DFT results

Calculations on the reaction O-Ta(NtBu)(NEtMe)2* + H2O → O-Ta(NtBu)(NEtMe)(OH)* + HNEtMe (co-reactant's ligand exchange; following O-H* + Ta(NtBu)(NEtMe)3 → O-Ta(NtBu)(NEtMe)2* + HNEtMe; the grafted Ta is bonded to one O of the surface) on hydroxylated α-cristobalite SiO$_2$(101) (single silanols, 4.9 OH/nm²) (A$_{cell}$ = 1.63 nm²) with r²SCAN+rVV10 (remark: the reference surface relaxed to a lower form) yield a Hirshfeld charge of the reacting N atom (at the transition state) of -0.19 e, a highest occupied level of the slab (after the step, with any gaseous product gone, relative to vacuum) of -5.40 eV, a lowest unoccupied level of the slab (after the step, with any gaseous product gone, relative to vacuum) of -1.63 eV and a change in the cell's outward dipole (after the step, with any gaseous product gone, from the surface before the step) of -0.42 e Å.